| formula | symmetry | case | method | remark | result |
|---|---|---|---|---|---|
| bare Co(0001) | - | surface Co atom (bonded to 9 Co, and to O and C of the adsorbate; 0.1 Å above the adsorbate-free surface's top heavy atom) beside the adsorbed product of the step OMe* → O* + CH3* (earlier: OMe is adsorbed alone), coverage 1.19 per nm² | r²SCAN ΔSCF on r²SCAN+rVV10 geometries | the product may have lower forms; about the mean of a spin-split line | Co 2p3/2 core-level shift with respect to the substrate line -0.05 eV; initial-state contribution to the substrate-referenced cobalt 2p3/2 binding-energy shift -0.09 eV; final-state term of ΔEB(Co 2p3/2) relative to the substrate peak 0.04 eV |
| MgO (magnesium oxide) | Fm-3m | N incorporated on the O sublattice (NO), M_tot = 1 μ_B at q = +4, M_tot = 0 μ_B at q = +3 | HSE | it has rearranged away from the named sites; an unsure charge correction; such values missed their lab check | reorganization energy in charge state +4, from the optimized geometry of charge state +3 1.56 eV; Huang–Rhys S of the final charge state +4 after a vertical transition at the geometry of charge state +3 21; effective phonon energy at charge +4, +4/+3 configuration coordinate 70 meV; reorganization energy in charge state +3, from the optimized geometry of charge state +4 1.67 eV; Huang–Rhys S of the final charge state +3 after a vertical transition at the geometry of charge state +4 24; effective phonon energy at charge +3, +4/+3 configuration coordinate 64 meV |
| gaseous V(NHMe)4 | - | name: tetrakis(methylamido)vanadium | ωB97X-D3(BJ) | - | Hirshfeld partial charge on vanadium 0.45 e; Hirshfeld charge on each methylamido ligand -0.11 e; spin population (Hirshfeld) of the vanadium atom 0.99; Hirshfeld spin population on each methylamido ligand 0.00 |
| WSi2 (tungsten disilicide) | I4/mmm | Ir dissolved, chemical potentials bounded by the elemental phases or spontaneous vacancy formation, competing compounds not considered | r²SCAN | this method missed its lab check; may not be converged with the cell's size; this route is in doubt | equilibrium Ea for W-vacancy-assisted diffusion from the ground-state site, W-rich 9.73 eV; equilibrium activation energy for diffusion by the Si vacancy mechanism, relative to its most stable site (W-rich limit) 2.98 eV; equilibrium activation energy for diffusion by the W vacancy mechanism, relative to its most stable site (Si-rich limit) 8.80 eV; equilibrium Ea for Si-vacancy-assisted diffusion from the ground-state site, Si-rich 4.85 eV |
| Rh(acac)(cod)/O2 thermal ALD of Rh on the Rh(211) substrate with an added H2 step at the end of each cycle | - | doses: 10 Pa for 2 s then 100 Pa for 10 s then 100 Pa for 10 s, with 5 s purges, acac: acetylacetonate, cod: 1,5-cyclooctadiene | a mean-field microkinetic model on rev-vdW-DF2 (worse than guessing on published processes) | this model missed its lab check; every site acts as a step edge in the model; the precursor already loosens a ligand as it lands; the model has no sink for the precursor's carbon, so any that stays limits growth; saturation is unsure, as dense layers rebuild the surface; no growth of Rh; that may be false, as this functional puts deposition too far uphill | net Rh growth per cycle at 100 °C 0.00 atoms/nm² |
| surface reaction Hf(NH3)Br3_ads → Hf(NH2)Br3_ads + H_ads on HfN(100), Hf/N termination | - | - | optB88-vdW//rev-vdW-DF2 | this method puts whole depositions too far uphill | reaction energy relative to isolated adsorbed species, without coadsorbate interactions -1.82 eV |
| beta-Si3N4 | P63/m | Ge on Si's site next to Ge on Si's site, net spin 0 μB at charge 0 and 1 μB at charge -1 | HSE | one charge is never the lowest (negative U); the pair isn't bound at some charges | (0/-) charge transition level above the VBM 5.53 eV; (0/-) charge transition level below the CBM 0.24 eV |
| chlorinated monoclinic HfO2(-111), with 9.2 Cl per nm² | - | ligand transfer Cl* + Htfac → tfac* + HCl (tfac = trifluoroacetylacetonate), which hands tfac to a top Hf atom (originally bonded to 4 O and 3 Cl), 1.31 nm² cell | rev-vdW-DF2//r²SCAN+rVV10 | not checked against measurements; includes the strain of a crowded layer | binding energy of the reactant on the surface before reaction (negative if bound) -0.46 eV |
| ionization of [Au(C2H4O2)(OH)(H2O)2]²⁺ in water to H⁺ and the conjugate base [Au(C2H3O2)(OH)(H2O)2]⁺ | - | ligand, in any protonation state: acetate | LC-ωPBE-D3(BJ)/SMD//B3LYP-D4 with no outer waters and a literature proton hydration energy | the same calculation in ωB97M-V/SMD missed its lab check; the method's mean absolute error on like measurements is 4.1 log units | pKa value at 25 °C -9.0 |
| atomic Cl on Co/Si-terminated CoSi(100) precovered with 1.9 cyclopentadienyl (Cp) groups per nm² | - | surface cell area 1.56 nm² | r²SCAN+rVV10//rev-vdW-DF2 | the same calculation in rev-vdW-DF2 missed its lab check on clean surfaces; the slab's lower magnetic state isn't used | E_ads (negative if bound) -3.60 eV |
| bare Ir(111) | - | C atom (in C2H6N; bonded to 3 H and N; one of 2 alike) of the adsorbed product of the step Hf(NMe2)4 → Hf(NMe2)3* + NMe2*, coverage 0.98 per nm² | r²SCAN ΔSCF on r²SCAN+rVV10 geometries | not checked against measurements; the product may have lower forms | core-level C 1s binding-energy shift (relative to C bonded to 3 H and N in gaseous Hf(NMe2)4, a mean over 8 such atoms, after adding the adsorbate-free surface's work function) -0.27 eV; initial-state part of the C 1s shift (relative to C bonded to 3 H and N in gaseous Hf(NMe2)4, a mean over 8 such atoms, after adding the adsorbate-free surface's work function) 2.21 eV; final-state (screening) part of the C 1s shift (relative to C bonded to 3 H and N in gaseous Hf(NMe2)4, a mean over 8 such atoms, after adding the adsorbate-free surface's work function) -2.48 eV |
| solid Mg(thf)(C5H5)2 | - | C2/c molecular crystal with 2 formula units in the primitive unit cell | PBE0-D4//rev-vdW-DF2 | the same calculation in rev-vdW-DF2 missed its lab check on differences between like compounds | E_sub (no ZPE or thermal corrections) 115.6 kJ/mol; ΔH_sub(298 K) 108.6 kJ/mol; change in D4 dispersion energy on sublimation (static, gas minus crystal) 103.5 kJ/mol |
| α-cristobalite SiO2(101) at a hydroxyl coverage of 4.9 nm⁻² (one OH per silanol Si) | - | reaction O-H* + AlH3(NEtMe2) → O-AlH2(NEtMe2)* + H2 (first ligand exchange), 1.63 nm² supercell | transition-state theory on HSE06-D3(BJ)//r²SCAN+rVV10 with a ωB97M-V cluster correction | r2SCAN+rVV10 missed its lab check on barriers | log10 of the first-order rate constant in s⁻¹ for barrier crossing from the adsorbed state at 100 °C 5.2; log10 of the first-order rate constant in s⁻¹ for barrier crossing from the adsorbed state at 200 °C 6.7; log10 of the first-order rate constant in s⁻¹ for barrier crossing from the adsorbed state at 300 °C 7.6; log10 of the first-order rate constant in s⁻¹ for barrier crossing from the adsorbed state at 400 °C 8.3 |
| cubic gallium arsenide | - | interstitial Au atom (Au_i), lowest-energy configuration for each charge state | HSE | - | relaxation volume in charge state +1 with the Fermi level at the valence band maximum 22.8 Å^3; relaxation volume ΔV_rel of the +1 charge state, Fermi energy at the conduction band edge 41.5 Å^3; sensitivity of the defect formation energy to biaxial tensile strain in the (001) plane, charge state +1, electron chemical potential at the VBM -118 meV/%; dE_f/dε for uniaxial stress ∥ [110] (ε > 0 in tension, q = +1, EF = E_VBM, min. over orientations) -65 meV/%; formation energy change per unit tensile strain under [110] uniaxial stress, highest value over orientations, q = +1, EF at the valence band maximum -50 meV/% |
| gaseous Sn(OEt)4⁻ | - | doublet, anion of: tetraethoxotin | ωB97X-D3(BJ) | - | E_ZPE 7.607 eV |
| Ti at the coincidence interface of Ir(111) with N-terminated WC-type TaN(0001) | - | one solute atom per 1.02 nm², matched at 16:13 surface cells, rotated by 13.9°, TaN strained by 2.7% and 2.7% | RPBE | the same calculation in r2SCAN missed its lab check; an idealized interface, with no sites tried inside the TaN; the fracture surfaces are metastable | change in Griffith work of interfacial separation per solute atom (Rice-Wang, negative if embrittling), solute on the iridium fracture surface 0.06 eV |